Ge on Si's site near the interface of SiO2 on Si0.75Ge0.25(110) strained to Si, 5.0 Å into the amorphous SiO2 from interface 1, at a site bonded to 4 O, Fermi level at the VBM of Si0.75Ge0.25, against Ge and Si by DFT-HSE06 (remark: one site in one model; not checked against measurements) → defect formation energy E_f for q = 0 3.78 eV
formation of Rh(CH2CHCH)(CO)2* and H* from Rh(CH2CHCH2)(CO)2* on the Al/Rh-terminated RhAl(110) slab at an initial coverage of 15.8 Rh* per nm², lateral cell area: 1.01 nm² by harmonic transition-state theory on r2SCAN+rVV10//rev-vdW-DF2 (remark: the same calculation in rev-vdW-DF2 missed its lab check on clean surfaces' barriers; may be too fast, as any rise to the separated fragments isn't counted) → log10 of the reaction probability per gas-surface collision at 300 °C 0.0
hydroxyl-covered (0001) face of alpha-Al2O3 with 15.3 bridged OH groups/nm², band of the bend of OH bonded to two Al and Ru (the higher in wavenumber of 2 such; one mode per cell) at the reacting site after the step Ru(chd)(CO)3 → Ru(chd)(CO)2* + CO (chd = 1,3-cyclohexadiene), A_cell = 1.4 nm² by rev-vdW-DF2 (remark: not checked against measurements; the product may have lower forms) → absolute IR intensity A per cell (E-field perpendicular to the surface) 31 km/mol
the reaction Rh(PF3)* → Rh* + PF3* on Rh(111) precovered with 6.0 P per nm², 1.01 nm² cell by harmonic transition-state theory on RPBE//rev-vdW-DF2 (remark: the barrier may be too high, as the path starts above the reactants' lowest state) → log10 k_fwd (s⁻¹) at 200 °C -2.3, log10 k_fwd (s⁻¹) at 300 °C 0.2, log10 k_fwd (s⁻¹) at 400 °C 1.9
amorphous gallium zinc oxide with an atomic Ga:Zn ratio of 1:1, O atom (bonded to 1 Ga and 2 Zn; to 2 Ga and 2 Zn without the defect; 3.09 Å from the defect) at interstitial H (charge -1; as a hydroxyl; nearest metals Zn at 2.4 Å, Zn at 2.4 Å, Zn at 2.5 Å, Zn at 2.6 Å and Ga at 2.7 Å) by LAK on r2SCAN geometries (remark: such values missed their lab check; a learned potential made the glass; metals trap two of the electrons; includes a lasting rearrangement of the glass) → ¹⁷O quadrupolar coupling constant C_Q -4.24 MHz
the reaction Al(CH3CH(CH2)CH3)3* → Al(CH3CH(CH2)CH3)2* + CH3CH(CH2)CH3* on Al-terminated NiAl(100) by rev-vdW-DF2 (remark: this method missed its lab check) → activation barrier relative to the adsorbed reactant 0.03 eV, transition-state energy relative to the gas-phase reactant -1.75 eV
layered hexagonal (held flat) Zn0.67Mg0.33O with Ce on 4.17% of the cation sites and compensating vacancies on 4.17% of the cation sites, stress-free, one quasi-random Zn28Mg16Ce2O48 cell by r2SCAN+rVV10 → CN_eff(O) 4.4, average bond distance of O to its bonded neighbors 2.033 Å
4H-silicon carbide, B on the C site next to a Si vacancy, C_h–Si_k site pair, total magnetization 1 μ_B (q = -2) and 0 μ_B (q = -3) by HISS (remark: the same atoms are lower as another defect; such values missed their lab check) → full width at half maximum of the emission band at 0 K for hole capture at charge -3 0.41 eV
bare Cu(110) facet, reaction Ti(NMe2)4 → Ti(NMe2)3* + NMe2* (dissociative adsorption), lateral cell area of 1.08 nm² by r2SCAN+rVV10 (remark: this method missed its lab check on barriers; a structure isn't fully relaxed; crowded by its periodic images) → activation energy with respect to the adsorbed reactant 0.74 eV, transition-state energy relative to the separated reactants -1.61 eV, activation energy for the back reaction 0.67 eV, overall barrier height, largest energy difference between any state and a later, higher one 0.74 eV
polar orthorhombic (Pca21) Hf0.5Zr0.5O2 with Ba on 3.12% of the cation sites and compensating vacancies on 1.56% of the O sites, film orientation (111), biaxial strain +2%, one Zr16Hf15BaO63 SQS, switching path: uniform, polar ↔ spacer layer swap by DFT-PBEsol (remark: not checked against measurements) → E_reversed − E_initial (dopants fixed in place) 16.0 meV per formula unit, half of the polarisation reversal 2P_s along the c-axis 45.4 μC cm⁻²
monoclinic gallium oxide, Hf on the Ga site next to the O self-interstitial, charge +1, on the Ga site with 6 O at 1.94 to 2.07 Å and the O site with 3 Ga at 1.84 to 1.94 Å, atom: O with 1 O at 1.54 Å, 1 Ga at 2.05 Å and 1 Hf at 2.12 Å, part of the defect by HSE06 ΔSCF on r2SCAN geometries (remark: such values missed their lab check) → O 1s core-level binding energy shift relative to the average over O sites in the perfect crystal 2.22 eV
amorphous Si2N2O with 1.7 NH2, 3.4 OH and 3.4 NH per nm², C atom (bonded to O and 2 C) of intact adsorbed hexafluoroacetylacetone (enol), coverage 0.85 per nm² by PBEsol ΔSCF on r2SCAN+rVV10 geometries (remark: its lab check passed, but had no case like this; one small patch, and a learned potential made the glass; the surface is metastable, as it has a lower form; at best metastable, as a reacted form is lower) → C 1s binding energy (referenced to the vacuum level of the adsorbate-free surface, calibrated to one measured line) 291.94 eV
N/Mo(100) at a coverage of 7.6 atoms/nm², recoil ejection of Mo from the surface, θ = 0° kick along the outward normal to Mo, 7.991 eV, anchored by 9 Mo-Mo and 4 Mo-N bonds, 0.35 Å below the highest atom, 0.79 nm² cell, 0 K, single trajectory by r2SCAN molecular dynamics → potential energy change ΔV at 14.45 fs along the trajectory 1.00 eV, potential energy change ΔV at 26.89 fs along the trajectory 2.10 eV, potential energy change ΔV at 43.38 fs along the trajectory 3.72 eV, potential energy change ΔV at 63.03 fs along the trajectory 5.01 eV, potential energy change ΔV at 88.29 fs along the trajectory 5.55 eV, potential energy change ΔV at 119.17 fs along the trajectory 6.10 eV
Sn at the Mo(110)/TiN(111) coincidence interface with N-terminated TiN, most energetically favourable site, 1 impurity atom per 0.98 nm², cell matching 14:13, misorientation 0.8°, strain on TiN 0.2%/-2.7% by DFT-r2SCAN (remark: an idealized interface, with no sites tried inside the TiN) → r_min(Sn–Mo) measured from the solute 2.74 Å, r_min(Sn–N) measured from the solute 3.76 Å, q_Bader of the Sn solute -0.25 e, Voronoi cell volume of the Sn solute 17.2 Å^3
zinc-blende gallium arsenide, N on the As site next to interstitial H, charge 0, spin 1/2, about C3v symmetry, nucleus: As with 4 Ga at 2.45 Å, 6.08 Å from the atom with the most spin, mean of 3 alike by r2SCAN on HSE06 geometries (remark: the isotropic part lacks core polarization; in a test radical the isotropic part was over 25% off the all-electron value) → Fermi contact hyperfine constant of ⁷⁵As 58.2 MHz, ⁷⁵As anisotropic hyperfine constant b (A∥ = a + 2b) 6.54 MHz
monoclinic zirconia, As on the Zr site, overall spin moment 1 μB when the defect charge is -2, 0 μB when it is -3 by DFT-HSE06 (remark: one charge is never the lowest (negative U); the same atoms are lower as another defect) → ΔQ (-2/-3) 3.19 amu^½ Å, maximum atomic displacement between charge states -2 and -3 0.24 Å
amorphous indium gallium oxide with an atomic In:Ga ratio of 1:5, O atom (bonded to 1 In and 3 Ga; to 1 In and 2 Ga without the defect; 3.06 Å from the defect) at an O vacancy (charge +2; the missing O was bonded to 3 Ga; nearest metals Ga at 1.9 Å, Ga at 2.2 Å, Ga at 2.8 Å, Ga at 3.0 Å and Ga at 3.3 Å) by LAK on r2SCAN geometries (remark: such values missed their lab check; a learned potential made the glass; includes a lasting rearrangement of the glass) → ¹⁷O quadrupolar coupling constant C_Q -2.15 MHz
the transition state of the gas-phase protolysis SiHCl(OH)2 + H2O → SiH(OH)3 + HCl, singlet path by ωB97X-D3(BJ) → imaginary frequency ν‡ (absolute value) 100 cm⁻¹, sum of Hirshfeld charges on the atoms of the first reactant -0.29 e
bixbyite indium oxide [#206], Fe on the In site, In site of S6 symmetry, q = +1, 4 unpaired e⁻, no free-carrier scattering, nd = 1×10²⁰ cm⁻³, T = 300 K, RTA by HSE06 (partly with r2SCAN force constants) + T-matrix and Boltzmann transport (remark: the same calculation in r2SCAN missed its lab check on dopants that give free carriers; the defect's scattering is probably a little low; leaves out scattering by the defect's spin or reorientation; the change in the bonds probably reaches beyond the atoms calculated) → frequency up to which the spectral thermal conductivity integrates to 50% of κ_lat 1.4 THz, phonon mean-free-path threshold below which 50% of heat conduction occurs 120 nm
α-cristobalite SiO2(101) surface with 4.9 single silanol groups/nm², reaction O-H* + TiCp(NMe2)3 → O-Ti(C5H5)(NMe2)2* + HNMe2 (first ligand exchange), lateral cell size 1.63 nm² by r2SCAN+rVV10 → vacuum-referenced highest occupied level of the unreacted slab -8.31 eV, vacuum-referenced LUMO level of the slab prior to the reaction -1.60 eV, E_HOMO − E_vac of the slab after the reaction step with any gaseous product removed -5.16 eV, slab LUMO energy relative to vacuum after the reaction step (any gaseous product removed) -2.12 eV
second transition state for cleavage of the Si-N bond in the silicon nitride cluster model Si(NH2)F2-NHSiH3 by aqueous H2PO4⁻, 3 further explicit waters, etchant at 1 mol/L, associative path; at this point: Si-O forms by B3LYP-D4/C-PCM → Si–N_LG distance (LG: leaving group) 1.719 Å, imaginary frequency (absolute value) 76 cm⁻¹, silicon–oxygen separation along the forming bond 2.774 Å, bond angle between the attacking and departing groups 177 deg
shorted FeCAP made of (001)-oriented Pca21 Hf0.5Zr0.5O2 and (111)-oriented, tantalum-terminated TaN electrodes, 8 cation planes thick, ordered alloy, rock-salt TaN strained to fit the film, abrupt single-domain model, polarization counted from cubic fluorite, with 1/2 O removed for each outermost cation at its top interface, polarized toward the top interface, at the interface that the polarization points toward by r2SCAN+rVV10 (remark: not checked against measurements; an electrode reconstructed; the film reconstructed here) → N_contacts/A for O(film)–Ta(electrode) 11.4 per nm², shortest contact distance between film O and electrode Ta atoms 2.13 Å, mean separation of film O and electrode Ta atoms in contact across the interface 2.19 Å, N_contacts/A for Zr(film)–Ta(electrode) 16.4 per nm², shortest contact distance between film Zr and electrode Ta atoms 2.80 Å, mean separation of film Zr and electrode Ta atoms in contact across the interface 3.34 Å
the aqueous cleavage of the Si-O bond of Si(CH=CH2)(CH3)2-OSiH3 (a cluster model of a silylated oxide or low-k film) by water, 3 further explicit waters, in pure water, direct path with no adduct by PBE0-D3(BJ)/SMD//B3LYP-D4 (remark: this method missed its lab check) → activation free energy at 25 °C (largest rise from the reactants or any earlier minimum) 134.8 kJ/mol, log10 of the pseudo-first-order Eyring rate constant per bond in s⁻¹ at 25 °C in pure water -10.8
Si replacing Hf near the interface of an amorphous HfO2 layer on amorphous InGaZn4O7, at a depth of 2.5 Å in amorphous HfO2 from interface 1, 7-fold coordinated by O by TASK (remark: one site in one model; shallow levels aren't counted; includes a wider rearrangement of the stack) → most stable defect charge state with the Fermi energy at the amorphous InGaZn4O7 valence-band edge 2 e, defect charge state with the Fermi level at the conduction band edge of amorphous InGaZn4O7 0.00 e
tetragonal SrTiO3 [I4/mcm], vanadium (V, which isn't a vacancy) on Ti's site, charge +1, atom: O with 1 V at 1.79 Å, 1 Ti at 2.15 Å and 4 Sr at 2.70 to 2.85 Å, 1.8 Å from the defect by PBEsol ΔSCF on r2SCAN geometries (remark: such values missed their lab check) → ΔEB(O 1s) relative to the same site in the perfect lattice 0.38 eV, O 1s core-level binding energy shift relative to the average over O sites in the perfect crystal 0.39 eV
non-crystalline In–Ga–Zn oxide with [In]:[Ga]:[Zn] = 10:1:1, O atom (bonded to 2 In, 1 Ga and 1 Zn; 2.52 Å from the defect) at an O vacancy holding two H (charge 0; as two H on metals; the missing O was bonded to 2 In and 1 Ga; nearest metals In at 1.8 Å, In at 2.1 Å, Ga at 2.9 Å, In at 3.2 Å and In at 3.5 Å) by DFT-r2SCAN (remark: not checked against measurements; a learned potential made the glass; with the core hole its sign may differ) → O 1s binding energy shift without final-state effects, relative to the O average in the defect-free film 0.33 eV, initial-state O 1s core-level binding energy shift relative to the same atom in the defect-free structure -0.22 eV
clean Ir(111) single-crystal surface, ordered monolayer of the phosphonic acid C18H39O3P (R-PO(OH)2 → RPO3H* + ½ H2, R = octadecyl), grafting density 4.49 molecules/nm², 2 per simulation cell by BEEF-vdW on rev-vdW-DF2 geometries (remark: not checked against measurements) → φ (uncoated substrate) 5.72 eV
GaAs (F-43m) at a substitutional Hg doping level of 6.9×10²⁰ cm⁻³ (Ga-site dopant fraction x = 3.12%), non-SOC calculation, ordered array of neutral impurities, host at its undoped r2SCAN lattice constants by TASK on r2SCAN geometries (remark: the same calculation in HSE06 missed its lab check) → band-filling shift of the absorption edge for as many holes in the rigid bands of the dopant-free host 0.421 eV, rigid-band optical mass of the undoped host at the same hole density 0.400 m0, unscreened plasma energy Ep for an equal density of holes in the frozen band structure of the undoped crystal 1.54 eV
luzonite Ga0.75Al0.25As, Pb on the Al site, alloy with ordered site occupancies by DD-RSH-CAM → dNN(Pb–As) at q = -1 2.78 Å, lead displacement from the lattice site in the -1 charge state 0.54 Å
the reaction SiH3Cl* → SiH3* + Cl* on Si-terminated Mo3Si(110) precovered with 3.7 N(CH3)2 per nm², 1.35 nm² cell by RPBE//rev-vdW-DF2 (remark: not checked against measurements; an adsorbed state may be short-lived; the layer rearranges into a higher form than its reference, and a lower one may exist; the search may have missed a lower arrangement of the layer) → ΔE_rxn (species adsorbed separately) 0.95 eV
non-crystalline In–Ga–Zn oxide with [In]:[Ga]:[Zn] = 3:1:1, O atom (bonded to 3 In and 1 Zn at 1.97 to 2.24 Å), non-defective cell, melt-quench realization 8 by LAK on r2SCAN geometries (remark: such values missed their lab check; a learned potential made the glass) → ¹⁷O quadrupolar coupling constant C_Q -1.58 MHz
pre-reactive complex of the abstraction Nb(CH3)3Cl2 + H → Nb(CH2)(CH3)2Cl2 + H2 in the gas phase, calculated as a doublet by ωB97X-D3(BJ) → entropy relative to the separated reactants at 298 K and 1 bar -55.4 J/(mol K), sum of Hirshfeld charges on the atoms of the first reactant -0.03 e, Nα − Nβ on the first reactant fragment 0.04